| Crystal | Symmetry | System | Theory | Remark | Result |
|---|---|---|---|---|---|
| CH3CH_ads → CH3C_ads + H_ads on silicon-terminated TiSi2(111) with the C54 structure | - | - | harmonic transition-state theory on r²SCAN+rVV10//rev-vdW-DF2 | the same calculation in rev-vdW-DF2 missed its lab check on barriers | log10 kf(200 °C) in s⁻¹ 7.6; log10 kf(300 °C) in s⁻¹ 8.6; log10 kf(400 °C) in s⁻¹ 9.3; base-10 logarithm of the per-site reverse rate constant in s⁻¹ at 300 °C and unit coverages 8.3 |
| isolated neutral Cr–Pd atom pair | - | lowest state identified, atoms colliding head-on, vs. initial relative kinetic energy | scalar-relativistic PBE0 | not checked against measurements | classical turning point at 1 eV 1.819 Å; classical turning point at 3 eV 1.700 Å; classical turning point at 10 eV 1.507 Å; classical turning point at 30 eV 1.280 Å; classical turning point at 100 eV 1.029 Å; classical turning point at 300 eV 0.808 Å |
| gas-phase reaction TiCl3(StBu) → TiCl3(SH) + Me2C=CH2 | - | - | PBE0-D3(BJ)//ωB97M-V | not checked against measurements; a lower saddle may have been missed | Δ‡H at 298 K (one step) 143.8 kJ mol⁻¹ |
| rearranged form of bare β-Ga2O3(010), after adsorbing 5.1 HBr per nm² | - | reaction HBr(g) → HBr(surface, split or whole), 1.37 nm² cell | RPBE//r²SCAN+rVV10 | not checked against measurements; a rebuilt layer, which a real surface needn't reach | ΔEr averaged over coverage from 0 to this value -1.32 eV; ΔEr averaged over the coverage interval starting at 2.9 nm⁻² and ending at this coverage -0.57 eV |
| clean m-HfO2(-111) | - | Cl atom (bonded to Hf of the surface) of the adsorbed product of the step HfCl4 → HfCl3* + Cl*, θ = 0.76 nm⁻² | PBEsol ΔSCF on r²SCAN+rVV10 geometries | not checked against measurements; the product may have lower forms | Cl 2p3/2 binding energy shift relative to Cl bonded to Hf in gas-phase HfCl4 -3.46 eV |
| bromellite (BeO) | - | H in an interstitial position, charge -1, C3v symmetry, atom: the defect's H, with 3 Be as neighbours | r2SCAN meta-GGA | - | Einstein frequency along the stiffest axis (all other atoms fixed) 2042 cm^-1; middle principal Einstein frequency of the atom with the rest of the lattice held fixed 2037 cm^-1; Einstein wavenumber along the softest principal axis (all other atoms fixed) 1648 cm^-1 |
| [PtCl3(OH)2(H2O)]⁻ anion in water | - | octahedral structure, 2S + 1 = 1 | B3LYP-D4/C-PCM with no outer waters | a species may have a lower form | highest vibrational wavenumber in the harmonic approximation 3751 cm^-1 |
| C | Fd-3m, No. 227 | under uniaxial tension along [110], all other stress components relaxed | r2SCAN meta-GGA | past the first instability in r2SCAN | elastic strain energy per atom under a tensile strain of 20% 529.8 meV atom⁻¹; elastic strain energy per atom under a tensile strain of 22.5% 632.3 meV atom⁻¹; elastic strain energy per atom under a tensile strain of 25% 735.6 meV atom⁻¹; elastic strain energy per atom under a tensile strain of 27.5% 837.9 meV atom⁻¹; elastic strain energy per atom under a tensile strain of 30% 937.6 meV atom⁻¹ |
| adsorbate-free Rh (111) facet | - | O atom (in MoO2; bonded to Mo, and to Rh of the surface) of the adsorbed product of the step MoO2Cl* → MoO2* + Cl* (earlier: MoO2Cl2 dissociates at its bond to Cl), θ = 1.01 nm⁻² | RPBE ΔSCF on r²SCAN+rVV10 geometries | not checked against measurements; the product may have lower forms | O 1s core-electron binding energy shift (ΔCEBE) relative to O bound to Mo in an isolated MoO2Cl2 molecule once the adsorbate-free substrate's work function is added -3.80 eV |
| unpassivated Si(100) p(2×2) surface with buckled dimers | - | reaction Ti(NMe2)4 → Ti(NMe2)3* + NMe2* (dissociative adsorption), 1.18 nm² simulation cell | HSE06-D3(BJ)//r²SCAN+rVV10 | r2SCAN+rVV10 missed its lab check on barriers; a lower path may exist; crowded by its periodic images | activation energy from the adsorbed state 0.14 eV; ETS relative to separated reactants -3.42 eV; reverse barrier 0.65 eV |
| Al(N(CH3)2)2(C5H7O2)* → Al(N(CH3)2)2* + C5H7O2* on RhAl(110) (Al/Rh termination, C5H7O2 = acetylacetonate) | - | acac: acetylacetonate | harmonic transition-state theory on RPBE//rev-vdW-DF2 | the saddle has no imaginary mode on a rigid slab; the barrier may be too low, as DFT didn't follow the whole path; a much lower path may exist; the reactant is unbound in this method, so this means little | log10 kf(200 °C) in s⁻¹ 1.2; log10 kf(300 °C) in s⁻¹ 3.6; log10 kf(400 °C) in s⁻¹ 5.3 |
| isolated neutral B–P atom pair | - | lowest state found, classical two-body scattering using the repulsive portion of V(R), COM collision energy | scalar-relativistic MP2 | not checked against measurements; less sure, as one determinant describes the pair poorly | elastic momentum-transfer cross section Qm at 3000 eV 0.122 Å² |